DFT results

TiNiAl5 (P4/mmm) was studied in DFT-r2SCAN, where its density of states within about 0.4 eV of the Fermi energy equals 0.433 states/eV per atom.
Ti5Sn2 (C2/m) was studied in HISS, where its density of states within about 0.4 eV of the Fermi energy equals 0.586 states/eV per atom.
Within r2SCAN+D3(BJ)-ATM, Hf2PtSi2 (P4/mbm) is found to have a density of states within about 0.4 eV of the Fermi energy of 0.343 states/eV per atom.
A neutral Ca vacancy in SrCa2Au (P4/mmm) (32-atom cell) was studied in r2SCAN+SOC, where its density of states within about 0.4 eV of the Fermi energy equals 0.836 states/eV per atom.
The (110) facet of La3Pd (Cmcm) (11.0 Å film) was studied in DFT-HSE06, where its density of states within about 0.4 eV of the Fermi energy equals 0.983 states/eV per atom.
A neutral He interstitial in Ba5LaO6 (C2/m) (36-atom cell) was studied in DFT-HSE06, where its density of states within about 0.4 eV of the Fermi energy equals 0.173 states/eV per atom.
A Fe-for-Mn substitution in MnB (Cmcm) (1 in 12) was studied in DFT-r2SCAN, where its density of states within about 0.4 eV of the Fermi energy equals 0.352 states/eV per atom, its spin polarization P close to the Fermi level equals 7.52 %, its total magnetization of the cell equals 25.45 Bohr magnetons and its maximum atom-resolved spin moment equals 2.347 Bohr magnetons.
Within r2SCAN+SOC, a Cd-for-Mg substitution in Mg2YPt9 (P4/mmm) (1 in 4) is found to have a density of states within about 0.4 eV of the Fermi energy of 0.755 states/eV per atom.
LaZnSi (P6_3/mmc) was studied in DFT-r2SCAN, where its density of states within about 0.4 eV of the Fermi energy equals 0.566 states/eV per atom.
Within DFT-PBEsol, Ba substituting for Sr in Sr3Pt4Zn4 (I-43m) (16.7% Ba) is found to have a density of states within about 0.4 eV of the Fermi energy of 0.361 states/eV per atom.
Within HISS, a Pt-for-Co substitution in full-Heusler MnCo2Al (1 in 16) is found to have a density of states within about 0.4 eV of the Fermi energy of 0.465 states/eV per atom, a spin polarization P close to the Fermi level of -48.27 %, a total magnetization of the cell of 49.64 Bohr magnetons and a maximum atom-resolved spin moment of 3.723 Bohr magnetons.
Within r2SCAN+SOC, Ga5Al3N5P3 (P3m1) is found to have a density of states within about 0.4 eV of the Fermi energy of 0.049 states/eV per atom.
Sb substituting for S (site 4 of 8) in WMo2VS8 (P3m1) (1 in 24) was studied in r2SCAN+D3(BJ), where its density of states within about 0.4 eV of the Fermi energy equals 0.170 states/eV per atom, its spin polarization P close to the Fermi level equals -7.87 %, its total magnetization of the cell equals 3.577 Bohr magnetons and its maximum atom-resolved spin moment equals 1.000 Bohr magnetons.
Within optPBE-vdW, an Ir-for-Pt substitution (10-fold site) in MoPt2Si3 (Pmc2_1) (1 in 8) is found to have a density of states within about 0.4 eV of the Fermi energy of 0.202 states/eV per atom.
Within GAM, CrNi14Ga (P4/mmm) is found to have a density of states within about 0.4 eV of the Fermi energy of 1.394 states/eV per atom, a spin polarization P close to the Fermi level of -46.56 % and a maximum atom-resolved spin moment of 2.608 Bohr magnetons.
Within rev-vdW-DF2, a Mn-for-Ni substitution (14-fold site) in ScNi5Al4 (P4/mmm) (1 in 20) is found to have a density of states within about 0.4 eV of the Fermi energy of 0.503 states/eV per atom.
Hf5CuPb3 (P6_3/mcm) was studied in HISS, where its density of states within about 0.4 eV of the Fermi energy equals 0.582 states/eV per atom.
A neutral Au monovacancy in Pd2AuSe3 (P-3m1) (36-atom cell) was studied in DFT-HSE06, where its density of states within about 0.4 eV of the Fermi energy equals 0.298 states/eV per atom.
Zr4AsSe3S2 (C2/m) was studied in DFT-HSE06, where its density of states within about 0.4 eV of the Fermi energy equals 0.310 states/eV per atom.
Within GFN1-xTB (tight binding), 2H-NbSe2 (P63/mmc) is found to have a density of states within about 0.4 eV of the Fermi energy of 1.133 states/eV per atom.
Neutral antisite Y on the Pd sublattice (next to 8 Au and 4 Pd) in YPd3Au4 (C2/m) (32-atom cell) was studied in DFT-r2SCAN, where its density of states within about 0.4 eV of the Fermi energy equals 0.402 states/eV per atom.
Within r2SCAN+SOC, Ti4AuAsN2 (P-6m2) is found to have a density of states within about 0.4 eV of the Fermi energy of 0.465 states/eV per atom.
Within DFT-PBEsol, a neutral Mo vacancy (site 4 of 4) in Mo5Cr3N8 (Pmm2) (32-atom cell) is found to have a density of states within about 0.4 eV of the Fermi energy of 0.506 states/eV per atom, a spin polarization P close to the Fermi level of 4.16 %, a total magnetization of the cell of 2.857 Bohr magnetons and a maximum atom-resolved spin moment of 1.133 Bohr magnetons.
A Ni-for-Nb substitution in A15 Nb3Ge (Pm-3n) (1 in 24) was studied in DFT-PBEsol, where its density of states within about 0.4 eV of the Fermi energy equals 0.917 states/eV per atom.
Within DFT-PBEsol, AgCu2 (C2/m) is found to have a density of states within about 0.4 eV of the Fermi energy of 0.300 states/eV per atom.
Within DFT-r2SCAN, TlSe-type InGaSe2 (I4/mcm) is found to have a density of states within about 0.4 eV of the Fermi energy of 0.120 states/eV per atom.
Neutral antisite Co on the Sc sublattice in ScCoCuIn (F-43m) (32-atom cell) was studied in DFT-r2SCAN, where its density of states within about 0.4 eV of the Fermi energy equals 0.413 states/eV per atom, its spin polarization P close to the Fermi level equals -8.12 %, its total magnetization of the cell equals 15.61 Bohr magnetons and its maximum atom-resolved spin moment equals 2.082 Bohr magnetons.
PdNF (P-1) was studied in optPBE-vdW, where its density of states within about 0.4 eV of the Fermi energy equals 0.299 states/eV per atom.
Within DFT-HSE06, a K-for-Ba substitution in Ba2SrGa (P4/mmm) (1 in 16) is found to have a density of states within about 0.4 eV of the Fermi energy of 0.788 states/eV per atom.
Ti4SiC2 (Cmcm) was studied in DFT-PBEsol, where its density of states within about 0.4 eV of the Fermi energy equals 0.498 states/eV per atom.
Within DFT-r2SCAN, a Pb-for-Ga substitution (11-fold site) in Mg7Ga4 (P-6m2) (1 in 12) is found to have a density of states within about 0.4 eV of the Fermi energy of 0.288 states/eV per atom.
Within DFT-r2SCAN, a neutral Ta monovacancy (site 1 of 3) in Ta6CrAlC4 (P-6m2) (48-atom cell) is found to have a density of states within about 0.4 eV of the Fermi energy of 0.328 states/eV per atom.